{"compound": "bixbyite In2O3", "system": "cobalt on the indium site, charge -1, spin 3/2, on the In site with 6 O at a mean 2.19 Å, about C2 symmetry, nucleus: In with 6 O at 2.15 to 2.24 Å, 3.32 Å from the atom with the most spin, mean of 2 alike", "method": "PBEsol on HSE06 geometries", "remark": "rough, as it's sensitive to the k-mesh; the isotropic part lacks core polarization", "A_iso(¹¹⁵In) [MHz]": -0.50, "axial component of the ¹¹⁵In hyperfine tensor, (A∥ − a_iso)/2 [MHz]": 0.39}